According to r2SCAN+U, V₄O₃F₉ (No. 1) has a calculated Eg (direct) of 0.98 eV.